Calculations on Al3GaN3As (Amm2) with PBEsol (remark: doubtful: the k-mesh, or the interpolation on it, may be too coarse) yield an electronic density of states near the Fermi level (within about 0.4 eV) of 0.098 states/eV per atom.